Calculated properties

According to LDA on r2SCAN+rVV10 geometries, a slab model of the orthorhombic Pbcn Hf0.5Zr0.5O2 (111) surface (free-standing, 5 cation layers) (indexed on a 4.9 × 5.7 × 5.2 Å cell, Hf and Zr in alternate planes, at +3% biaxial strain, bare) (remark: not checked against measurements; it may have no barrier to the lower form; only metastable) has an E_surf (mean of both faces, relative to the equally strained crystal) of 1.5 J m-2, an energy with respect to strain-free monoclinic bulk (P21/c) of 759.0 meV per cation and a vacuum-level shift on going from the negatively to the positively polarised face of -0.08 eV.
At the HSE06 on r2SCAN geometries level, an O atom (bonded to 1 Ga and 2 Zn; 3.16 Å from the defect) at interstitial H (charge -1; as a hydroxyl; nearest metals Zn at 2.5 Å, Zn at 2.6 Å, Ga at 2.9 Å, In at 3.4 Å and Ga at 3.5 Å) in amorphous In-Ga-Zn-O (In:Ga:Zn = 1:1:2) (remark: such values missed their lab check; a learned potential made the glass; metals trap two of the electrons, and in HSE06 such forms are almost never as stable as charge +1; the sign means little, as η is near 1) shows a ¹⁷O quadrupole coupling C_Q (eQV_zz/h) of 4.61 MHz.
According to scalar-relativistic r2SCAN, an isolated neutral Ru–Te atom pair (lowest electronic state found, relative to the separate atoms) (remark: not checked against measurements) has an energy relative to the separated atoms at R = 1.4 Å of 45.94 eV, an energy relative to the separated atoms at R = 1.5 Å of 28.46 eV, an energy relative to the separated atoms at R = 1.6 Å of 17.10 eV, an energy relative to the separated atoms at R = 1.8 Å of 4.854 eV, an energy relative to the separated atoms at R = 2 Å of -0.658 eV and an energy relative to the separated atoms at R = 2.2 Å of -2.763 eV.
According to harmonic transition-state theory on rev-vdW-DF2, CH3CN(a) → CH2CN(a) + H(a) on the Si-terminated (111) face of CoSi2 (remark: this method missed its lab check on barriers) has a decadic logarithm of the forward rate coefficient in s⁻¹ at 200 °C of -1.2, a decadic logarithm of the forward rate coefficient in s⁻¹ at 300 °C of 1.2, a decadic logarithm of the forward rate coefficient in s⁻¹ at 400 °C of 3.0, a log10 of the reverse reaction rate per site in s⁻¹ at unit coverages and 300 °C of 5.2 and a log10 of the fraction of gas-phase collisions with the surface that lead to reaction at 300 °C of -5.5.
According to HSE06//r2SCAN+rVV10, Si(100)-(2×1) passivated with one Cl per dimer atom, in which 6.8 Cl/nm² have been swapped for F (1.18 nm² cell) (remark: r2SCAN+rVV10 missed its lab check on level shifts) has a highest occupied energy level of the slab with respect to vacuum of -7.08 eV and a CBM of the slab vs. vacuum of -5.41 eV.
At the ωB97X-D3(BJ) level, gaseous iPrNH2⁺ (doublet, cation of: isopropylamine) shows a q_Hirshfeld per CH3 group of 0.15 e, a Hirshfeld charge summed over the atoms of the CH moiety of 0.18 e, a Hirshfeld charge summed over the atoms of the NH2 moiety of 0.53 e, a lowest spin population on any one CH3 group from Hirshfeld analysis of 0.03, a highest CH3 group spin population (Hirshfeld) of 0.04 and a Hirshfeld spin population on the CH group of 0.20.
At the r²SCAN level, the (433) twin boundary in β-Sn (remark: not checked against measurements; r2SCAN puts another bulk phase lower; a lower structure may exist; the work of separation may be too high; may not be converged; the cut leaves faces that lie above the crystal's plain ones; may depend on the cell's size; the boundary is a wide layer) shows a W_sep of 0.80 J m-2.
According to CCSD(T)//ωB97X-D3(BJ), the gas-phase DEA reaction CoO(OH)2 + e⁻ → Co(OH)2 + O⁻ (remark: not checked against measurements; some of this molecule's thresholds have a large triples correction) has a reaction threshold energy from thermochemistry at 0 K of 1.22 eV.